Simulation summary

Formula & Symmetry & Theory & E_surf [J/m²] \\
\hline
ordered Rb0.5Li0.5NO3(101) surface & Pc, #7 & DFT (r2SCAN) & 0.19 \\